Calculated properties

The (100) surface of TaRuRhGe in I-4m2 (8.0 Å film) was studied in DFT (PBEsol), where its density of states within about 0.2 eV of the Fermi level equals 0.736 states/eV per atom. A (100) film of Hf$_2$In$_5$ (thickness ≈ 10 Å, Tl substituted for the outermost In) was studied in DFT (PBEsol), where its density of states within about 0.2 eV of the Fermi level equals 0.736 states/eV per atom. Within HISS, Al$_2$FeMn(100) in I-4m2 (3.6 Å slab) is found to have a density of states within about 0.2 eV of the Fermi level of 0.276 states/eV per atom, a spin polarisation near the Fermi level of -3.67 % and a largest spin moment on one atom of 3.936 μB. A (11-20) film of Ge$_2$MoW (thickness ≈ 10 Å) was studied in DFT (PBEsol), where its density of states within about 0.2 eV of the Fermi level equals 0.552 states/eV per atom. Within DFT (PBEsol), rock-salt CTa(001) in Fm-3m (11.1 Å slab) is found to have a density of states within about 0.2 eV of the Fermi level of 0.329 states/eV per atom. Within r2SCAN+SOC, GaRh$_3$Sc$_2$(10-10) in P-3m1 (3.8 Å slab) is found to have a density of states within about 0.2 eV of the Fermi level of 0.435 states/eV per atom. A (11-20) film of AuBaGa$_2$ (~9 Å thick, indexed on the ordered crystal's axes, outermost Ga replaced by Al) was studied in DFT (LDA), where its density of states within about 0.2 eV of the Fermi level equals 0.564 states/eV per atom. Within BLYP, a (001) film of Ba$_2$LaO$_3$ (~12 Å thick, indexed on the ordered crystal's axes, outermost Ba replaced by Sr) is found to have a density of states within about 0.2 eV of the Fermi level of 0.366 states/eV per atom.